{"formula": "Pt2W2C", "sg": "P-3m1, No. 164", "xc": "r²SCAN", "volume [Å³ per atom]": 13.9}
{"formula": "Sn5Mg2Te8", "sg": "R-3m, No. 166", "xc": "r²SCAN", "volume [Å³ per atom]": 33.4}